Computed values

Formula	Symmetry	Theory	Result
NaLiHfO3	No. 15	DFT-r2SCAN	effective electron mass at 8° to the [101] direction 0.57 m_0; electron effective mass along [010] 0.76 m_0; effective electron mass at 5° to the [10−1] direction 2.2 m_0
beta-zinc orthoarsenite	-	DFT-r2SCAN	electron mass 17° off the c-axis 1.4 m_0; effective electron mass at 17° to the a* axis 1.7 m_0; electron effective mass along [010] 2.2 m_0